Simulation summary

Q: What does r2SCAN give for Fe3Pd4Cu (space group P4/mmm)?
A: The maximum atomic magnetic moment μ_max is 3.31 μ_B, the saturation magnetization is 1.15 T, the magnitude of the spin polarization at the Fermi level is 58 % and the FM stabilisation energy against the most favourable competing order is 4.6 meV per magnetic atom.